First-principles data

missing oxygen atom near the interface of o-Hf0.5Zr0.5O2(100) on a-SiO2, 5.8 Å deep in the a-SiO2 layer measured from interface 2, bonded to 2 Si by TASK (remark: one site in one model; the same calculation in HSE06 missed its lab check) => trap energy above the o-Hf0.5Zr0.5O2 valence band maximum, +2/0 transition 0.60 eV